Mo2Se3Te (P-3m1) (P-3m1 order with 6% unlike pairs) was studied in PET-OMat-S+D3(BJ) (machine-learned potential), where its energy relative to the P3m1 ordering with 6% unlike pairs equals 1.198 meV atom⁻¹.